DFT results

Q: What does HSE06-D3(BJ)//r2SCAN+rVV10 give for the reaction O-WF5* + Si2H6 → O-WHF4* + SiH2(SiH3)F (ligand swap with a co-reactant; following O-H* + WF6 → O-WF5* + HF; the grafted W is bonded to one O of the surface) on α-cristobalite SiO₂(101) with 4.9 Q3 silanols (single Si-OH) per nm² (lateral cell area of 1.63 nm²) (remark: not checked against measurements)?
A: The activation energy from the adsorbed state is 1.09 eV, the ΔE‡ measured from the infinitely separated reactants is 0.65 eV, the reverse activation energy from the adsorbed products is 0.71 eV and the energetic span δE, max(Ej − Ei) with state j after state i, desorption included is 1.09 eV.